Calculated properties

## bare (100)-oriented silicon surface with asymmetric dimers in a primitive (2×2) pattern, Cl atom (bonded to Si of the surface) of reacted SiHCl3 (split into Cl2HSi (on Si) and Cl (on Si)), θ = 0.85 nm⁻²
r²SCAN+rVV10 results
remark: other products may be lower
bond length Cl-Si (to the surface): 2.08 Å
height above the adsorbate-free surface's top heavy atom: 1.6 Å

## amorphous SiO2 with 4.1 Si-CH3 per nm², Cl atom (bonded to Si of the surface) of reacted ZrCl4 (split into Cl3Zr (on O) and Cl (on Si)), coverage 0.69 per nm²
r²SCAN+rVV10 results
remark: one small patch, and a learned potential made the glass; other products may be lower
bond length Cl-Si (to the surface): 2.05 Å
height above the adsorbate-free surface's top heavy atom: -0.4 Å